Calculated properties

We ran optB88-vdW on neutral Ir_{i} in Ca2IrPd3Ga4 (P-4m2, No. 115) (pure-element reservoirs, 30-atom supercell) (remark: doubtful: it includes the strain energy of another functional's geometry) and found that its E_f is 1.31 eV.
When AuCu3-type USn3 is calculated with LDA (remark: not the ground state; doubtful: it includes the strain energy of another functional's geometry), the ΔHf is -0.12 eV atom⁻¹. Measurements on it find a formation enthalpy of -96.6 kJ/mol, or -0.25 eV/atom (298 K).
When Sb substituting for As in Tl2CuAsO4 (P21) (1 in 4) is calculated with HSE06, the unit-cell parameter a is 6.691 Å, the cell length b is 5.480 Å, the c-axis length is 9.087 Å, the average distance from the impurity site to the 4 nearest atoms is 1.882 Å and the ΔV/V (per-atom volumes) is 2.595 %.
When the (100) surface of CaSnO3 (Pnma, No. 62) (8.5-Å-thick slab) is calculated with HSE06, the mean nearest-neighbor separation is 2.062 Å, the distance between the top and bottom atomic planes of the slab is 7.604 Å and the smallest interatomic separation is 1.939 Å.
We ran r2SCAN+D3(BJ) on Nb_{Ta} in ZrTaSe2Te2 (P-3m1, No. 164) (with 8.33% niobium) (remark: doubtful: the cells may differ in a second way, such as a distortion that only some of them made, so their differences needn't come from the stated change) and found that its unit-cell parameter a is 3.734 Å, its c-axis length is 13.00 Å, its average distance from the impurity site to the 6 nearest atoms is 2.832 Å and its ΔV/V (per-atom volumes) is 0.064 %.
We ran r2SCAN on neutral V_{Ni} in Ni4AuIn (F-43m, No. 216) (24-site supercell) and found that its density of states N(E) averaged over approximately EF ± 0.4 eV is 0.857 states/eV per atom and its largest single-site spin moment (m_max) is 0.587 μ_B.
We ran PBEsol on K2YScTe8 (P422, No. 89) and found that its isotropic aggregate VS is 1.812 km/s and its ΘD (elastic) is 188.7 K.
When the (010) surface of RhNiCu2 (C2/m, No. 12) (5.1-Å-thick slab) is calculated with BLYP (remark: doubtful: it includes the strain energy of another functional's geometry), the γ_surf is 1.62 J/m^2.